{"compound": "MgPdAu", "space_group": "#62", "method": "r2SCAN", "rigidity modulus [GPa]": 42.1, "Young modulus [GPa]": 113}
{"compound": "KPa(BO3)2", "space_group": "#148", "method": "r²SCAN+rVV10", "ρ_calc [g/cm³]": 4.63, "energy of cohesion [eV per atom]": 6.76}
{"compound": "ReGeAs", "space_group": "#11", "method": "r2SCAN", "magnetic moment per atom [μB per atom]": 0.0}
{"compound": "Ca2CuFeO4", "space_group": "#74", "method": "r²SCAN+rVV10", "E_form [eV per atom]": -2.2}